Computed values

the elementary step CH<sub>2</sub>CH* + * → CH<sub>2</sub>C* + H* on Mo(111) was studied in harmonic transition-state theory on RPBE//rev-vdW-DF2, where its log10 of the forward rate constant in s⁻¹ (200 °C) equals 10.0, its log10 of the forward rate constant in s⁻¹ (300 °C) equals 10.6, its log10 of the forward rate constant in s⁻¹ (400 °C) equals 11.0 and its log10 of the backward rate constant in s⁻¹ (300 °C, per site at unit coverages) equals 5.9. the reaction Ru(CH2CHCHCH2)(PhEt)* → Ru(CH2CHCHCH)(PhEt)* + H* on Ru(0001) precovered with 1.3 PhEt per nm² (1.59 nm² cell, PhEt: ethylbenzene) was studied in harmonic transition-state theory on optB88-vdW//rev-vdW-DF2 (remark: the same calculation in rev-vdW-DF2 missed its lab check on clean surfaces' barriers; may be too fast, as any rise to the separated fragments isn't counted), where its log10 of the forward rate constant in s⁻¹ (200 °C) equals 8.9, its log10 of the forward rate constant in s⁻¹ (300 °C) equals 9.5, its log10 of the forward rate constant in s⁻¹ (400 °C) equals 10.0 and its log10 of the reaction probability per collision from the gas (300 °C, if the layer doesn't block it) equals 0.0. Within harmonic transition-state theory on RPBE//rev-vdW-DF2, the reaction AlCl2* + CuI* → AlCl2I* + Cu* on Al-terminated θ-CuAl2(001) (remark: the saddle is only one stage's, and another may be higher; DFT didn't follow the whole path) is found to have a log10 of the forward rate constant in s⁻¹ (200 °C, per site at unit coverages) of 5.0, a log10 of the forward rate constant in s⁻¹ (300 °C, per site at unit coverages) of 6.3 and a log10 of the forward rate constant in s⁻¹ (400 °C, per site at unit coverages) of 7.1. the elementary step CH<sub>3</sub>O* + * → HCHO* + H* on Rh(211) was studied in harmonic transition-state theory on rev-vdW-DF2 (remark: this method missed its lab check on barriers), where its log10 of the forward rate constant in s⁻¹ (200 °C) equals 7.6, its log10 of the forward rate constant in s⁻¹ (300 °C) equals 8.5, its log10 of the forward rate constant in s⁻¹ (400 °C) equals 9.1 and its log10 of the backward rate constant in s⁻¹ (300 °C, per site at unit coverages) equals 6.5.